First-principles data

## tetragonal NbMoPd in P4/nmm, biaxial ε_∥ = -1%, (001) plane
HSE06 results
lowest zone-centre optic mode frequency (negative when imaginary): 107.5 cm⁻¹

## Hf2B in R-3m
PBEsol results
lowest zone-centre optic mode frequency (negative when imaginary): 43.35 cm⁻¹

## WRuCoPt in Pmmm
PBEsol results
lowest zone-centre optic mode frequency (negative when imaginary): 67.13 cm⁻¹

## PdPtH6 in R-3
PBEsol results
lowest zone-centre optic mode frequency (negative when imaginary): 100.1 cm⁻¹

## tetragonal Pd5Al7 in I4mm
SevenNet-l3i5 (machine-learned potential) results
lowest zone-centre optic mode frequency (negative when imaginary): 58.26 cm⁻¹

## tetragonal Al4NAs2Sb in I-4, keeping the Ga4NAs2Sb lattice
r²SCAN results
lowest zone-centre optic mode frequency (negative when imaginary): 113.2 cm⁻¹

## rhombohedral ordered Sr0.5Ca0.5Br in R-3m, ε = +3% along [1-100], all other strain components zero
PBEsol results
lowest zone-centre optic mode frequency (negative when imaginary): 33.78 cm⁻¹

## cubic CdSiF6 in Fm-3m, under 16 GPa pressure
r²SCAN results
lowest zone-centre optic mode frequency (negative when imaginary): -156.9 cm⁻¹
mean electronic dielectric constant ε_∞: 1.936
direction-averaged n(0): 1.391
optical birefringence (extraordinary minus ordinary): 0.000

## Al2Si2O7 in C2/m
PBEsol results
lowest zone-centre optic mode frequency (negative when imaginary): 13.54 cm⁻¹
mean electronic dielectric constant ε_∞: 3.087
direction-averaged n(0): 1.757
measured: Al2Si2O7 (high-pressure phase): refractive index 1.757 (at 589 nm, mean index, synthesised above about 100 kbar, possible OH content)

## rhombohedral LuRhH6 in R-3m
r²SCAN results
lowest zone-centre optic mode frequency (negative when imaginary): 70.95 cm⁻¹

## orthorhombic PbLaAuSeTe2 in Cmcm
PET-OMAD-S (machine-learned potential) results
lowest zone-centre optic mode frequency (negative when imaginary): 22.57 cm⁻¹

## tetragonal CdHg2ZnTe4 in P-4m2, biaxial ε_∥ = -2%, (110) plane
PET-OMat-S (machine-learned potential) results
lowest zone-centre optic mode frequency (negative when imaginary): 22.97 cm⁻¹

## KCa2TaO5 in Immm
CAM-B3LYP results
lowest zone-centre optic mode frequency (negative when imaginary): 94.96 cm⁻¹

## rhombohedral Rb3Ag3Sb2 in R-3m
r²SCAN results
lowest zone-centre optic mode frequency (negative when imaginary): 41.20 cm⁻¹
mean electronic dielectric constant ε_∞: 6.896
direction-averaged n(0): 2.626

## tetragonal AlNbO4 in I-4m2, initial space group I-4m2
MACE-MPA-0 (machine-learned potential) results
lowest zone-centre optic mode frequency (negative when imaginary): 159.9 cm⁻¹

## HfZrTiN3 in P63mc
PET-OMat-S (machine-learned potential) results
lowest zone-centre optic mode frequency (negative when imaginary): 54.59 cm⁻¹

## Pd4InGaAl4 in C2/m, -2% uniaxial strain along [001]
PBEsol results
lowest zone-centre optic mode frequency (negative when imaginary): 58.17 cm⁻¹

## antiperovskite La3InO in Pm-3m, under 0.5 GPa pressure
r²SCAN results
lowest zone-centre optic mode frequency (negative when imaginary): 87.85 cm⁻¹

## rhombohedral CaCd2Zn2Se5 in R3m
r²SCAN results
lowest zone-centre optic mode frequency (negative when imaginary): 12.12 cm⁻¹

## monoclinic CaH4Se2Br2 in C2/m
B3LYP results
lowest zone-centre optic mode frequency (negative when imaginary): -289.9 cm⁻¹

## tetragonal LiAgAl2S4 in I-4
HSE06 results
lowest zone-centre optic mode frequency (negative when imaginary): 70.19 cm⁻¹

## orthorhombic TaNb2Mo in Immm
PBEsol results
lowest zone-centre optic mode frequency (negative when imaginary): 151.7 cm⁻¹
electron-phonon coupling constant λ: 0.689
electron mean free path at room temperature: 6.335 nm

## half-Heusler ZrRuTe, +1.6% strain applied along the [111] axis
PBEsol results
lowest zone-centre optic mode frequency (negative when imaginary): 179.9 cm⁻¹

## tetragonal Ca4HgO5 in I4/m
PBEsol results
lowest zone-centre optic mode frequency (negative when imaginary): 97.54 cm⁻¹